DFT results

TiPd4In3 (No. 139), temperature: 1200; PET-MAD, by classical dynamics; mean CLTE, 300 K to 1200 K (MD, universal potential): 17.2 ppm/°C
rock-salt ScBi, temperature: 1200; PET-MAD, by classical dynamics; mean CLTE, 300 K to 1200 K (MD, universal potential): 12.5 ppm/°C